Computed values

clean tungsten (110) surface, bis(ethylbenzene)molybdenum adsorbed on a full inhibitor layer of butanal (bound by butanal → C4H7O* + ½ H2; 4.0 per nm²), less one molecule per cell,, lateral cell area: 1.48 nm²; transition-state theory on rev-vdW-DF2//r²SCAN+rVV10 (remark: not checked against measurements; with estimated vibrations); Arrhenius activation energy of molecular desorption at 250 °C: 0.76 eV; log10 of the molecular desorption rate constant in s⁻¹ at 150 °C: 9.3; log10 of the molecular desorption rate constant in s⁻¹ at 250 °C: 11.1; log10 of the molecular desorption rate constant in s⁻¹ at 350 °C: 12.3
amorphous Si3N4 with 4.3×10¹⁴ cm⁻² NH2 and 4.3×10¹⁴ cm⁻² NH, dicarbonyl(cyclopentadienyl)cobalt adsorbed, lateral cell area: 1.16 nm²; transition-state theory on HSE06-D3(BJ)//r²SCAN+rVV10 (remark: not checked against measurements; one patch of a glass that a learned potential made; the slab has a lower form); Arrhenius activation energy of molecular desorption at 250 °C: 0.70 eV; log10 of the molecular desorption rate constant in s⁻¹ at 150 °C: 8.6; log10 of the molecular desorption rate constant in s⁻¹ at 250 °C: 10.3; log10 of the molecular desorption rate constant in s⁻¹ at 350 °C: 11.3; log10 of the molecular desorption rate constant in s⁻¹ at 450 °C: 12.1
amorphous SiO2 with 4.1 OH per nm², (cyclopentadienyl)tris(dimethylamido)hafnium adsorbed on a full inhibitor layer of benzotriazole (bound by benzotriazole + OH* → C6H4N3* + H2O; 2.1 per nm²), less one molecule per cell,, 1.45 nm² cell; transition-state theory on optB88-vdW//r²SCAN+rVV10 (remark: not checked against measurements; one patch of a glass that a learned potential made; the reference layer relaxed to a lower form; the slab has a lower form; with estimated vibrations); Arrhenius activation energy of molecular desorption at 250 °C: 1.14 eV; log10 of the molecular desorption rate constant in s⁻¹ at 150 °C: 5.5; log10 of the molecular desorption rate constant in s⁻¹ at 250 °C: 8.1; log10 of the molecular desorption rate constant in s⁻¹ at 350 °C: 9.9
clean molybdenum (110) surface, tetrakis(dimethylamido)titanium adsorbed, lateral cell area: 1.12 nm²; transition-state theory on rev-vdW-DF2//r²SCAN+rVV10 (remark: this method missed its lab check on desorption); Arrhenius activation energy of molecular desorption at 250 °C: 3.08 eV; log10 of the molecular desorption rate constant in s⁻¹ at 150 °C: -13.4; log10 of the molecular desorption rate constant in s⁻¹ at 250 °C: -6.4; log10 of the molecular desorption rate constant in s⁻¹ at 350 °C: -1.6; log10 of the molecular desorption rate constant in s⁻¹ at 450 °C: 1.8
amorphous Al2O3 with 7.2 OH/nm², bis(ethylcyclopentadienyl)ruthenium adsorbed on a full inhibitor layer of ethanol (bound by EtOH + OH* → C2H5O* + H2O; 5.4 per nm²), less one molecule per cell,, lateral cell area: 1.11 nm²; transition-state theory on HSE06-D3(BJ)//r²SCAN+rVV10 (remark: not checked against measurements; one patch of a glass that a learned potential made; the slab has a lower form; with estimated vibrations); Arrhenius activation energy of molecular desorption at 250 °C: 0.79 eV; log10 of the molecular desorption rate constant in s⁻¹ at 150 °C: 8.8; log10 of the molecular desorption rate constant in s⁻¹ at 250 °C: 10.6; log10 of the molecular desorption rate constant in s⁻¹ at 350 °C: 11.8
bare Ru(0001), RuO4 adsorbed on a full inhibitor layer of butanal (bound by butanal → C4H7O* + ½ H2; 3.8 per nm²), less one molecule per cell,, 1.57 nm² cell; transition-state theory on optB88-vdW//r²SCAN+rVV10 (remark: not checked against measurements; its electronic state is in doubt; with estimated vibrations); Arrhenius activation energy of molecular desorption at 250 °C: 3.83 eV; log10 of the molecular desorption rate constant in s⁻¹ at 150 °C: -27.9; log10 of the molecular desorption rate constant in s⁻¹ at 250 °C: -19.2; log10 of the molecular desorption rate constant in s⁻¹ at 350 °C: -13.3
amorphous HfO2 with 6.7 OH per nm², MoCl5 adsorbed on a full inhibitor layer of butanethiol (bound by BuSH + OH* → C4H9S* + H2O; 3.3 per nm²), 1.19 nm² cell; transition-state theory on rev-vdW-DF2//r²SCAN+rVV10 (remark: not checked against measurements; one patch of a glass that a learned potential made; with estimated vibrations); Arrhenius activation energy of molecular desorption at 400 °C: 1.34 eV; log10 of the molecular desorption rate constant in s⁻¹ at 250 °C: 6.1; log10 of the molecular desorption rate constant in s⁻¹ at 400 °C: 9.0; log10 of the molecular desorption rate constant in s⁻¹ at 550 °C: 10.8
TiN(100) (clean surface), TiCl4 adsorbed on a full inhibitor layer of bis(dimethylamino)dimethylsilane (bound by SiMe2(NMe2)2 → SiC4H12N* + C2H6N*; 1.1 per nm²), lateral cell area: 1.78 nm²; transition-state theory on r²SCAN+rVV10 (remark: not checked against measurements; with estimated vibrations); Arrhenius activation energy of molecular desorption at 250 °C: 2.99 eV; log10 of the pre-exponential factor for molecular desorption in s⁻¹ at 250 °C: 18.2; log10 of the molecular desorption rate constant in s⁻¹ at 150 °C: -17.5; log10 of the molecular desorption rate constant in s⁻¹ at 250 °C: -10.7; log10 of the molecular desorption rate constant in s⁻¹ at 350 °C: -6.1